| compound | symmetry | functional | V/N [A^3/atom] |
|---|---|---|---|
| SiC2N4 | Pn-3m | MS0 | 20.8 |